[r2SCAN] O_i near the a-HfO2/a-InGaZn4O7 interface, 0.5 Å into the amorphous InGaZn4O7 from interface 1, bonded to 1 Ga + 1 Hf + 1 O at charge 0, bonded to 1 Ga + 1 Hf + 2 Zn at charge -2 (remark: one site in one model; the glass itself may hold the carrier; the same calculation in HSE06 missed its lab check): transition level above valence band of amorphous InGaZn4O7 (0/-2) = 0.98 eV
[HSE06] O vacancy decorated with 2 H atoms near the amorphous Al2O3/amorphous InGaZn4O7 interface, within non-crystalline InGaZn4O7, 1.0 Å from interface no. 1 (remark: one site in one model; a metastable level; this method missed its lab check): transition level above valence band of amorphous InGaZn4O7 (+1/0) = 1.06 eV